Calculated properties

Q: What does r2SCAN give for Y6RhAg5 (Cmmm)?
A: The resistivity times mean free path along worst axis is 17.9 ×10⁻¹⁶ Ω m².

Q: What does r2SCAN+U give for SrMnO₄ (P2₁/c, #14)?
A: The mean Bader basin volume (Sr) is 16.4 Å³, the mean Bader basin volume (Mn) is 7.3 Å³ and the mean Bader basin volume (O) is 15.4 Å³.